Calculated properties

With r2SCAN, we obtain for HfCuRbSe2S (space group #63) a mean Bader charge on rubidium atoms of 0.82 e, a mean Bader charge on copper atoms of 0.40 e, a mean Bader charge on hafnium atoms of 2.14 e, a mean Bader charge on selenium atoms of -1.10 e and a mean Bader charge on sulfur atoms of -1.16 e.

Calculations on Ti3NbRu4 (space group Pmmm) with r2SCAN yield a mean Bader charge on titanium atoms of 1.45 e, a mean Bader charge on niobium atoms of 1.16 e and a mean Bader charge on ruthenium atoms of -1.38 e.

Calculations on CuCaF4 (space group #30) with r2SCAN+U yield a mean Bader charge on calcium atoms of 1.70 e, a mean Bader charge on copper atoms of 1.45 e and a mean Bader charge on fluorine atoms of -0.79 e.

With r2SCAN, we obtain for Mo4LaRb5O16 (space group #10) a mean Bader charge on rubidium atoms of 0.89 e, a mean Bader charge on lanthanum atoms of 2.27 e, a mean Bader charge on molybdenum atoms of 2.69 e and a mean Bader charge on oxygen atoms of -1.09 e.

Calculations on CaY2Cu2 (space group P4/mbm) with r2SCAN yield a mean Bader charge on calcium atoms of 1.08 e, a mean Bader charge on yttrium atoms of 1.29 e and a mean Bader charge on copper atoms of -1.83 e.

With r2SCAN+rVV10, we obtain for PuScRb2Se4 (space group #10) a mean Bader charge on rubidium atoms of 0.78 e, a mean Bader charge on scandium atoms of 1.83 e, a mean Bader charge on plutonium atoms of 1.73 e and a mean Bader charge on selenium atoms of -1.28 e.

With r2SCAN+rVV10, we obtain for La4Ba2Sb3N2 (space group #139) a mean Bader charge on barium atoms of 1.31 e, a mean Bader charge on lanthanum atoms of 1.57 e, a mean Bader charge on antimony atoms of -1.79 e and a mean Bader charge on nitrogen atoms of -1.77 e.

Calculations on orthorhombic manganese germanium nitride with r2SCAN yield a mean Bader charge on manganese atoms of 1.31 e, a mean Bader charge on germanium atoms of 2.07 e and a mean Bader charge on nitrogen atoms of -1.69 e.

With r2SCAN+rVV10, we obtain for MnCoFr2S4 (space group #70) a mean Bader charge on francium atoms of 0.84 e, a mean Bader charge on cobalt atoms of 0.88 e, a mean Bader charge on manganese atoms of 1.15 e and a mean Bader charge on sulfur atoms of -0.93 e.

With r2SCAN+rVV10, we obtain for C2H3CuN4S (space group #14) a mean Bader charge on copper atoms of 0.73 e, a mean Bader charge on carbon atoms of 0.39 e, a mean Bader charge on nitrogen atoms of -0.47 e, a mean Bader charge on hydrogen atoms of 0.08 e and a mean Bader charge on sulfur atoms of 0.13 e.

With r2SCAN+rVV10, we obtain for Ra(OH)2·3H2O (space group #62) a mean Bader charge on radium atoms of 1.72 e, a mean Bader charge on oxygen atoms of -1.32 e and a mean Bader charge on hydrogen atoms of 0.61 e.

Calculations on VLiHP3O10 (space group #13) with r2SCAN+U yield a mean Bader charge on lithium atoms of 0.94 e, a mean Bader charge on vanadium atoms of 2.08 e, a mean Bader charge on hydrogen atoms of 0.67 e, a mean Bader charge on phosphorus atoms of 3.89 e and a mean Bader charge on oxygen atoms of -1.54 e.

With r2SCAN+rVV10, we obtain for MnRbP2Se7 (space group #1) a mean Bader charge on rubidium atoms of 0.84 e, a mean Bader charge on manganese atoms of 1.19 e, a mean Bader charge on phosphorus atoms of 0.52 e and a mean Bader charge on selenium atoms of -0.44 e.

With r2SCAN, we obtain for Al6AgBa (space group #123) a mean Bader charge on barium atoms of 1.11 e, a mean Bader charge on silver atoms of -2.27 e and a mean Bader charge on aluminum atoms of 0.19 e.

Calculations on AgTa3O8 (space group P21/c) with r2SCAN yield a mean Bader charge on silver atoms of 0.76 e, a mean Bader charge on tantalum atoms of 3.02 e and a mean Bader charge on oxygen atoms of -1.23 e.

Calculations on Sc2MgMnC (space group P4/mmm) with r2SCAN yield a mean Bader charge on scandium atoms of 1.39 e, a mean Bader charge on magnesium atoms of -0.06 e, a mean Bader charge on manganese atoms of -0.57 e and a mean Bader charge on carbon atoms of -2.15 e.

With r2SCAN, we obtain for CsNdP4O12 (space group P21/c) a mean Bader charge on cesium atoms of 0.92 e, a mean Bader charge on neodymium atoms of 2.41 e, a mean Bader charge on phosphorus atoms of 3.87 e and a mean Bader charge on oxygen atoms of -1.57 e.

With r2SCAN+rVV10, we obtain for MgSn2Te3 (space group Fddd) a mean Bader charge on magnesium atoms of 1.62 e, a mean Bader charge on tin atoms of 0.72 e and a mean Bader charge on tellurium atoms of -1.02 e.

Calculations on Sc6ON2 (space group #12) with r2SCAN yield a mean Bader charge on oxygen atoms of -1.60 e and a mean Bader charge on nitrogen atoms of -2.11 e.

Calculations on C11H16O3 (space group C2221) with r2SCAN+rVV10 yield a mean Bader charge on carbon atoms of 0.29 e, a mean Bader charge on hydrogen atoms of 0.02 e and a mean Bader charge on oxygen atoms of -1.16 e.

Calculations on ZnPd4Mg (space group #12) with r2SCAN yield a mean Bader charge on magnesium atoms of 1.59 e, a mean Bader charge on palladium atoms of -0.51 e and a mean Bader charge on zinc atoms of 0.44 e.

Calculations on Y2Fe2Al (space group P4/mbm) with r2SCAN yield a mean Bader charge on yttrium atoms of 1.44 e, a mean Bader charge on iron atoms of -1.18 e and a mean Bader charge on aluminum atoms of -0.52 e.

With r2SCAN, we obtain for Au5Li5Ge2 (space group #166) a mean Bader charge on lithium atoms of 0.88 e, a mean Bader charge on gold atoms of -0.91 e and a mean Bader charge on germanium atoms of 0.08 e.

With r2SCAN, we obtain for Na4CuPu3S8 (space group R-3m) a mean Bader charge on sodium atoms of 0.86 e, a mean Bader charge on copper atoms of 0.72 e, a mean Bader charge on plutonium atoms of 1.90 e and a mean Bader charge on sulfur atoms of -1.23 e.

Calculations on V2TiAs3 (space group #26) with r2SCAN yield a mean Bader charge on titanium atoms of 1.42 e, a mean Bader charge on vanadium atoms of 1.05 e and a mean Bader charge on arsenic atoms of -1.17 e.

With r2SCAN, we obtain for CaSbS3 (space group #62) a mean Bader charge on calcium atoms of 1.56 e, a mean Bader charge on antimony atoms of 1.41 e and a mean Bader charge on sulfur atoms of -0.99 e.

With r2SCAN, we obtain for Au3PdBa2 (space group #25) a mean Bader charge on barium atoms of 1.37 e, a mean Bader charge on palladium atoms of -0.61 e and a mean Bader charge on gold atoms of -0.71 e.

With r2SCAN, we obtain for InBa2Si (space group #38) a mean Bader charge on barium atoms of 1.15 e, a mean Bader charge on indium atoms of -1.00 e and a mean Bader charge on silicon atoms of -1.29 e.

Calculations on Al2Y2Ca (space group #127) with r2SCAN yield a mean Bader charge on calcium atoms of 1.13 e, a mean Bader charge on yttrium atoms of 1.31 e and a mean Bader charge on aluminum atoms of -1.88 e.

Calculations on ThInCsCl6 (space group #163) with r2SCAN+rVV10 yield a mean Bader charge on cesium atoms of 0.89 e, a mean Bader charge on indium atoms of 0.83 e, a mean Bader charge on thorium atoms of 2.62 e and a mean Bader charge on chlorine atoms of -0.72 e.

With r2SCAN, we obtain for Zn3AuNi2 (space group #123) a mean Bader charge on nickel atoms of -0.25 e, a mean Bader charge on gold atoms of -0.45 e and a mean Bader charge on zinc atoms of 0.32 e.

With r2SCAN, we obtain for ZnAu6 (space group #123) a mean Bader charge on gold atoms of -0.12 e and a mean Bader charge on zinc atoms of 0.73 e.